[HSE06] CoAl3O6 (R3): bulk modulus in HSE06 = 263 GPa, shear modulus in HSE06 = 166 GPa, Young's modulus in HSE06 = 412 GPa